First-principles data

[rev-vdW-DF2] conversion of adsorbed N₂H₄ to adsorbed NH₂NH plus adsorbed hydrogen on Ir(211) covered beforehand by 1.6 hfac per nm², 1.82 nm² cell, hfac: hexafluoroacetylacetonate (remark: this method missed its lab check on clean surfaces' barriers; the clean surface's cell may differ in width): ΔΔE_TS (covered − clean, each vs. gas phase) = -0.34 eV
[optB88-vdW//rev-vdW-DF2] surface reaction SiH(CH₃)₃* → SiH(CH₃)₂* + CH₃* on the (110) facet of Mo precovered with 2.3 acac nm⁻², 1.75 nm² cell, acac: acetylacetonate (remark: the same calculation in rev-vdW-DF2 missed its lab check on clean surfaces' barriers; the layer has a lower arrangement that the search missed; only an estimate, as no saddle converged; the clean surface's cell may differ in width; further bonds break past the saddle): ΔΔE_TS (covered − clean, each vs. gas phase) = 0.38 eV